[DLPNO-CCSD(T)/CBS//B3LYP-D4 plus ωB97M-V/SMD solvation] the aqueous reaction NH2OH + Si2H6 → SiH3(ONH2) + SiH4, undissociated molecules at 1 mol/L in pure water, no explicit solvent (remark: checked against only a few measurements): Gibbs energy of reaction at 25 °C = -70.4 kJ/mol
[DLPNO-CCSD(T)/CBS//B3LYP-D4 plus ωB97M-V/SMD solvation] formation of H2O and SnH3(OGeH3) from H2O2 and SnH3(GeH3) in aqueous solution, undissociated molecules at 1 mol/L in pure water, no explicit solvent (remark: checked against only a few measurements): Gibbs energy of reaction at 25 °C = -341.9 kJ/mol
[r2SCAN-D4/SMD//B3LYP-D4] formation of SiHF(OSiH3)2 and SiH4 from HF and SiH(SiH3)(OSiH3)2 in aqueous solution, undissociated molecules at 1 mol/L in pure water, no explicit solvent (remark: checked against only a few measurements; the continuum hydrates HF too weakly): Gibbs energy of reaction at 25 °C = -162.8 kJ/mol
[ωB97M-V/C-PCM//B3LYP-D4] the aqueous reaction S(O)2(OH)(OOH) + SiH2(SiH3)2 → H2SO4 + SiH2(SiH3)(OSiH3), undissociated molecules at 1 mol/L in pure water, no explicit solvent (remark: checked against only a few measurements): Gibbs energy of reaction at 25 °C = -513.3 kJ/mol